Simulation summary

Ti6Ta2Mo(11-20) surface [P-3, #147], 3.9 Å film by DFT (PBEsol) → electron work function 4.05 eV
ScAgZn2(110) surface [Fm-3m, #225], 18.0 Å film by OFR2 → electron work function 3.90 eV
RhPt3(11-20) surface [R-3m, #166], 12.4 Å film by BEEF-vdW → electron work function 5.37 eV
Pt4In(001) surface [Imma, #74], 6.9 Å film by HSE06 hybrid DFT → electron work function 4.40 eV
CaMg2Ir [Cmcm], (100) surface, 10.6 Å film by r2SCAN+SOC → electron work function 3.36 eV
1T-TiSSe, two-dimensional structure, 1 layer by DFT-LDA (remark: doubtful) → electron work function 5.70 eV
TiNi2Cu [P4/mmm], (110) surface, 8.6 Å film by r2SCAN meta-GGA → electron work function 4.62 eV
Hf4RuZn3(110) surface [P4/mmm, #123], 11.5 Å film by DFT (PBEsol) → electron work function 4.32 eV
IrPdCuGa(110) surface [F-43m, #216], 4.2 Å film by DFT (PBEsol) → electron work function 5.03 eV
Ca2AgIn [Fm-3m], (110) surface, 5.3 Å film by HSE06 hybrid DFT → electron work function 3.05 eV
WMoC(100) surface [Pca2_1, #29], 6.0 Å film by DFT (PBEsol) → electron work function 4.36 eV
ZrInTe(100) surface [I4/mmm, #139], 6.0 Å film by DFT (PBEsol) → electron work function 4.19 eV
Ti3WIr2(110) surface [P4/mmm, #123], 8.8 Å film by r2SCAN meta-GGA → electron work function 4.47 eV
In2Ga4Te3S3, Sb-on-Te substitution (next to 3 Ga) in a sheet, 1 in 9 by DFT (PBEsol) (remark: doubtful) → electron work function 5.40 eV
RhPd5 [P4/mmm], (110) surface, 7.7 Å film by TASK → electron work function 4.62 eV
ScMnGe(001) surface [P4/nmm, #129], 13.4 Å film by DFT (PBEsol) → electron work function 3.23 eV
In5P2Sb3(010) surface [Immm, #71], 5.8 Å film by DFT-LDA → electron work function 4.98 eV
CoNi3Cu2(110) surface [P4mm, #99], 5.2 Å film by DFT-LDA → electron work function 5.01 eV
Ag2CuAl2(10-11) surface [R-3m, #166], 9.9 Å film by HSE06 hybrid DFT → electron work function 4.03 eV
MoIr(110) surface [P4/mmm, #123], 9.7 Å film by r2SCAN+SOC → electron work function 4.64 eV
Co2PtAl3(110) surface [P4/mmm, #123], 7.9 Å film by DFT (PBEsol) → electron work function 5.00 eV
IrCoAl2, (110)-cut slab, about 10 Å thick, with Si for the outermost Al by r2SCAN meta-GGA → electron work function 5.16 eV
RhPd, (11-20) film, about 10 Å thick, with Li for the outermost Pd by DFT (PBEsol) → electron work function 3.92 eV
LaZn2In, (001)-cut slab, about 8 Å thick (on the ordered crystal's own axes), with Al for the outermost In by DFT (PBEsol) → electron work function 3.30 eV
TiCoSi4 [R-3m], (11-20) surface, 3.6 Å film by DFT (PBEsol) → electron work function 4.59 eV
MoRu2Si(110) surface [P4/mmm, #123], 8.1 Å film by DFT (PBEsol) → electron work function 4.72 eV
Y4ZnAl3(110) surface [P4/mmm, #123], 12.4 Å film by HSEsol → electron work function 3.59 eV
Sc4BBrCl4 [C2/m], (010) surface, 7.1 Å film by DFT (PBEsol) → electron work function 2.86 eV
NiCuAl2(110) surface [Fm-3m, #225], 8.2 Å film by HSE06 hybrid DFT → electron work function 4.78 eV
VTaO4(010) surface [P2_1/c, #14], 7.0 Å film by DFT (PBEsol) → electron work function 5.25 eV
LaIrGe(001) surface [P2_13, #198], 12.9 Å film by MS-PBEl → electron work function 3.31 eV
Ba2ZnAl2(010) surface [Immm, #71], 10.3 Å film by HSE06 hybrid DFT → electron work function 3.33 eV